Simulation summary

When the reaction SiH2N(C(CH3)(NCH(CH3)2))(CH(CH3)2)* → SiHN(C(CH3)(NCH(CH3)2))(CH(CH3)2)* + H* on Cu(111) is calculated with r2SCAN+rVV10//rev-vdW-DF2 (remark: not checked against measurements), the reaction energy at infinite separation of the adsorbed species is 0.03 eV.
When the P2(a) → 2 P(a) step on a RuAl(100) slab with Al termination is calculated with r2SCAN+rVV10//rev-vdW-DF2 (remark: not checked against measurements), the reaction energy at infinite separation of the adsorbed species is -1.29 eV.
We ran rev-vdW-DF2 on Cl atom transfer from adsorbed SiHCl to the Si-terminated NiSi₂(111) surface, leaving SiH* (remark: not checked against measurements) and found that its reaction energy at infinite separation of the adsorbed species is -0.26 eV.
When the reaction CH2CHCH2O* → CH2CHCH2* + O* on Rh(111) is calculated with RPBE//rev-vdW-DF2 (remark: not checked against measurements), the reaction energy at infinite separation of the adsorbed species is -0.71 eV.
We ran RPBE//rev-vdW-DF2 on the reaction Ru(dmpd)2* → Ru(CH3C(CH)CHC(CH2)CH3)(dmpd)* + H* on Ru(0001) (dmpd: 2,4-dimethylpentadienyl) (remark: this method puts whole depositions too far uphill) and found that its reaction energy at infinite separation of the adsorbed species is -1.77 eV.
When the reaction O-H* + HfCpCl3 → O-Hf(C5H5)Cl2* + HCl (HfCpCl3 = trichloro(cyclopentadienyl)hafnium) on amorphous WO₃ with 4.1 × 10¹⁴ OH/cm² (model of W native oxide) (A = 1.46 nm² per cell) is calculated with rev-vdW-DF2//r2SCAN+rVV10 (remark: not checked against measurements; one patch of a glass that a learned potential made), the reaction energy from the separated reactants to the adsorbed products is -0.61 eV, the overall reaction energy, separated reactants to separated products is -0.55 eV and the E_des of the gaseous product is 0.06 eV.
When the reaction CH2CH* → C2H2* + H* on Sc/Si-terminated ScSi(010) (axes c < a < b) is calculated with optB88-vdW//rev-vdW-DF2 (remark: not checked against measurements; the program warned about an electronic state), the reaction energy at infinite separation of the adsorbed species is 0.15 eV.
When the reaction Ti(N(CH3)2)2Cl* + AlH(CH3)2Cl* → Ti(N(CH3)2)2(CH3)Cl* + AlH(CH3)Cl* on Al-terminated γ-TiAl(110) is calculated with optB88-vdW//rev-vdW-DF2 (remark: this method puts whole depositions too far uphill; a bond is so stretched that an adsorbate may be little more than its pieces), the reaction energy at infinite separation of the adsorbed species is -0.06 eV.
We ran optB88-vdW//r2SCAN+rVV10 on the reaction SiH3Cl → SiH3* + Cl* on bare Ge(100) in the p(2×2) buckled-dimer reconstruction (A = 1.28 nm² per cell) (remark: not checked against measurements) and found that its reaction energy from the separated reactants to the adsorbed products is -1.15 eV.
We ran r2SCAN+rVV10//rev-vdW-DF2 on (CH₃)₃CN(ads) → CH₃C(CH₂)(CH₃)N(ads) + H(ads) on Si-terminated tetragonal MoSi₂(112) (remark: not checked against measurements; the surface itself rearranges) and found that its reaction energy at infinite separation of the adsorbed species is -0.52 eV.
We ran optB88-vdW//rev-vdW-DF2 on the decomposition SiHCl* → SiH* + Cl* over MnP-structured RhSi (011), Si termination, axes b < a < c (remark: not checked against measurements) and found that its reaction energy at infinite separation of the adsorbed species is -0.04 eV.
When the dissociation of adsorbed Al(CH₃)₂I into adsorbed Al(CH₃)I and CH₃ on the Al-terminated Al₃Ta(110) surface is calculated with optB88-vdW//rev-vdW-DF2 (remark: this method puts whole depositions too far uphill), the reaction energy at infinite separation of the adsorbed species is 0.20 eV.
We ran r2SCAN+rVV10//rev-vdW-DF2 on AlCl₃* + CoCl₂* → AlCl₄* + CoCl* on CoAl(110) (Al/Co termination) (remark: this method puts whole depositions too far uphill; the energy of spin polarization is rev-vdW-DF2's; a bond is so stretched that an adsorbate may be little more than its pieces; the program warned about an electronic state; the slab's lower magnetic state isn't used) and found that its reaction energy at infinite separation of the adsorbed species is -0.55 eV.
We ran optB88-vdW//r2SCAN+rVV10 on the reaction O-H* + TiCl4 → O-TiCl3* + HCl at a full inhibitor layer of butanethiol (bound by BuSH + OH* → C4H9S* + H2O; 2.7 per nm²) on a-TiO₂ with a surface OH coverage of 4.1 per nm² (A = 1.46 nm² per cell) (remark: not checked against measurements; one patch of a glass that a learned potential made; the separated products may be too high) and found that its overall reaction energy, separated reactants to separated products is -0.46 eV.
We ran r2SCAN+rVV10 on the reaction Si(nPr)Cl3 → SiC3H7Cl* + Cl* + Cl* (in which further bonds part too; Si(nPr)Cl3 = trichloro(propyl)silane) on bare tungsten(110) (A = 1.13 nm² per cell) (remark: not checked against measurements; other bonds change too) and found that its ΔEr for forming the adsorbed products from the non-interacting reactants, with the surface annealed is -4.01 eV.
We ran rev-vdW-DF2 on CHCHCO* dissociation to CCHCO* + H* at the (111) surface of nickel (remark: not checked against measurements) and found that its reaction energy at infinite separation of the adsorbed species is 0.06 eV.